MgZnO2 [Pna21], O vacancy | the study of a defect in DD-RSH-CAM (with r²SCAN's lattice and size correction) | EC − ED (DD-RSH-CAM): 2.03 eV | depth of the deepest CTL from the closest band edge (DD-RSH-CAM functional): 2.09 eV